Formula; Symmetry; Theory; Remark; ΔE (vs. P21/c phase) [meV/atom]
orthorhombic VTiO4; Imm2; AM05; doubtful: it includes the strain energy of another functional's geometry; 2.03
NbNO; I41md; DFT-PBEsol; -; 114.6
anatase hafnium(IV) oxide; -; DFT (LDA); -; 71.15
CdI2-type zirconium(IV) selenide; -; GFN1-xTB (tight binding); doubtful: it relaxed to a cell whose proportions differ from the given one's by over 8%; 66.79
SbNbO4; Pnna; DFT-r2SCAN; -; -41.05
anatase-type zirconium(IV) oxide; -; SevenNet-0 (machine-learned potential); -; 18.18
cubic WO3 (tungstia); Pm-3m; LAK; doubtful: it includes the strain energy of another functional's geometry; 39.00
TiO2-II; Pbcn; SevenNet-0 (machine-learned potential); -; -44.87
K2NiF4-type dicalcium germanate; -; DFT-PBEsol; doubtful; 48.64
trigonal ZrS2 (zirconium disulphide); P-3m1; DFT-r2SCAN; doubtful: it includes the strain energy of another functional's geometry; -49.57
FeTaO4; Cmmm; PET-OMat-S (machine-learned potential); not the ground state; -3.25